Calculated properties

## Sn8Pt3Pd (space group Pm-3m)
DFT-r2SCAN results
mixing energy relative to PtSn2 and PdSn2 in the Fm-3m structure: 3.069 meV/atom